Crystal  Symmetry  System  Method  Remark  Result
monoclinic HfO2  P21/c  vacancy of O next to a vacancy of O, on the O site with 3 Hf neighbours at a mean 2.08 Å and the O site with 3 Hf neighbours at a mean 2.08 Å, net spin 1 μB at charge +3 and 0 μB at charge +2  r2SCAN  the pair isn't bound at some charges; such values missed their lab check  Franck–Condon relaxation energy in charge state +3 after a vertical transition from charge state +2 0.83 eV; Huang–Rhys factor in charge state +3, starting from the geometry of charge state +2 29; effective vibrational quantum ħΩ at charge +3 along the generalized coordinate Q between charge states +3 and +2 21 meV; Franck–Condon relaxation energy in charge state +2 after a vertical transition from charge state +3 0.97 eV; Huang–Rhys factor in charge state +2, starting from the geometry of charge state +3 33; effective vibrational quantum ħΩ at charge +2 along the generalized coordinate Q between charge states +3 and +2 23 meV
beta-Si3N4  P63/m  C on Si's site next to Ge on Si's site, net spin 0 μB at charge 0 and 1 μB at charge -1, in a metastable form at charge 0  DD-r²SCAN  such values missed their lab check  Franck–Condon relaxation energy in charge state 0 after a vertical transition from charge state -1 1.49 eV; Huang–Rhys factor in charge state 0, starting from the geometry of charge state -1 20; effective vibrational quantum ħΩ at charge 0 along the generalized coordinate Q between charge states 0 and -1 69 meV; effective vibrational quantum ħΩ at charge -1 along the generalized coordinate Q between charge states 0 and -1 42 meV; PL band width W(0 K) for hole capture by the -1 state 0.46 eV
beta-gallia  -  lead substitutional on gallium, Ga site, CN = 6 (O), d_avg = 2.00 Å, M = 0 μB (q = +1), 1 μB (q = 0)  r2SCAN  one charge is never the lowest (negative U); from an extrapolated curve; such values missed their lab check  Franck–Condon relaxation energy in charge state 0 after a vertical transition from charge state +1 0.99 eV; Huang–Rhys factor in charge state 0, starting from the geometry of charge state +1 25
Si (silicon)  -  substitutional carbon paired with a nitrogen interstitial defect, M_tot = 0 μ_B at q = +1, M_tot = 1 μ_B at q = 0  r2SCAN  such values missed their lab check  Franck–Condon relaxation energy in charge state +1 after a vertical transition from charge state 0 0.21 eV; Huang–Rhys factor in charge state +1, starting from the geometry of charge state 0 8.6; effective vibrational quantum ħΩ at charge +1 along the generalized coordinate Q between charge states +1 and 0 24 meV; Franck–Condon relaxation energy in charge state 0 after a vertical transition from charge state +1 0.16 eV; Huang–Rhys factor in charge state 0, starting from the geometry of charge state +1 5.3; effective vibrational quantum ħΩ at charge 0 along the generalized coordinate Q between charge states +1 and 0 30 meV
wurtzite AlN  P63mc  Se on N's site, net spin 0 μB at charge +1 and 1 μB at charge 0  DD-r²SCAN  from an extrapolated curve; such values missed their lab check  Franck–Condon relaxation energy in charge state 0 after a vertical transition from charge state +1 1.29 eV; Huang–Rhys factor in charge state 0, starting from the geometry of charge state +1 22
alpha-quartz SiO2  P3221  P on Si's site next to interstitial H, net spin 0 μB at charge +2 and 1 μB at charge +1  HISS  it has rearranged away from the named sites; one charge is never the lowest (negative U); the pair isn't bound at some charges; from an extrapolated curve; such values missed their lab check  Franck–Condon relaxation energy in charge state +1 after a vertical transition from charge state +2 4.70 eV
3C-silicon carbide  F-43m, No. 216  silicon self-interstitial, M_tot = 1 μ_B at q = +1, M_tot = 0 μ_B at q = 0  r2SCAN  one charge is never the lowest (negative U); such values missed their lab check  Franck–Condon relaxation energy in charge state +1 after a vertical transition from charge state 0 0.28 eV; Huang–Rhys factor in charge state +1, starting from the geometry of charge state 0 3.8; effective vibrational quantum ħΩ at charge +1 along the generalized coordinate Q between charge states +1 and 0 63 meV; Franck–Condon relaxation energy in charge state 0 after a vertical transition from charge state +1 0.26 eV; Huang–Rhys factor in charge state 0, starting from the geometry of charge state +1 3.7; effective vibrational quantum ħΩ at charge 0 along the generalized coordinate Q between charge states +1 and 0 60 meV
alpha-Al2O3  R-3c  Zn on Al's site next to interstitial H, net spin 1 μB at charge -1 and 0 μB at charge -2  DD-r²SCAN  one charge is never the lowest (negative U); the pair isn't bound at some charges; such values missed their lab check  Franck–Condon relaxation energy in charge state -1 after a vertical transition from charge state -2 2.21 eV; Huang–Rhys factor in charge state -1, starting from the geometry of charge state -2 44; effective vibrational quantum ħΩ at charge -1 along the generalized coordinate Q between charge states -1 and -2 45 meV; Franck–Condon relaxation energy in charge state -2 after a vertical transition from charge state -1 2.29 eV; Huang–Rhys factor in charge state -2, starting from the geometry of charge state -1 41; effective vibrational quantum ħΩ at charge -2 along the generalized coordinate Q between charge states -1 and -2 51 meV